Q: What does r²SCAN give for AuCu3-type YbIn3?
A: The real relative permittivity (n² − k²) at 633 nm is -28 and the ε_2 at 633 nm is 24.